Crystal; Space group; System; Theory; Remark; Surface binding energy per adsorbed N atom with respect to ½ N₂ (negative if favourable, not ZPE-corrected) [eV]
Rh (metallic rhodium); No. 225; unsupported (110) film with a thickness of 1.21 nm, made, slab of 9 atomic layers, ordered N adlayer (9.8 atoms/nm²) on the top surface; r2SCAN; "not checked against measurements; magnetic here, unlike the bulk, perhaps spuriously"; -0.05